Computed values

Cu1 Ni1 Si1 Sr1(11-20) slab [R3m], 10.1-Å-thick slab
functional: optPBE-vdW
work function: 3.5 eV

Al1 Ge1 Te3, neutral Ge vacancy in a sheet, 40-atom supercell
functional: r²SCAN
work function: 5.6 eV